Calculated properties

We ran r2SCAN meta-GGA on Ta2B [I4/mcm] and found that its electronic DOS in a window of about ±0.2 eV centered on the Fermi energy is 0.428 states/eV per atom. When monoclinic ordered Co₂Si₀.₇₅Ge₀.₂₅ [#6] (magnetic ordering: ferromagnetic) is calculated with DFT (PBE) (remark: doubtful: it includes the strain energy of another functional's geometry), the ΔEf is -0.33 eV/atom.